gas-phase formation of RhF₃ and HCl from RhClF₂ and HF by protonolysis by collision-limit rate theory on ωB97M-V//ωB97X-D3(BJ) (remark: this method missed its lab check on rates; no saddle was found, and the real rate may be far lower) -> log10 of an upper limit on the reaction probability per collision at 100 °C in the high-pressure limit -11.1, log10 of an upper limit on the reaction probability per collision at 200 °C in the high-pressure limit -8.7, log10 of an upper limit on the reaction probability per collision at 300 °C in the high-pressure limit -7.2, log10 of an upper limit on the reaction probability per collision at 400 °C in the high-pressure limit -6.1
wurtzite GaN, lithium dopant on a gallium site adjacent to a magnesium dopant on a gallium site (Li_Ga–Mg_Ga), net magnetization 2 μB (q = +1), 1 μB (q = 0) by HSE06 (remark: the same atoms are lower as another defect) -> (+/0) thermodynamic transition level above the valence band edge 0.56 eV, (+/0) thermodynamic transition level below the conduction band edge 2.65 eV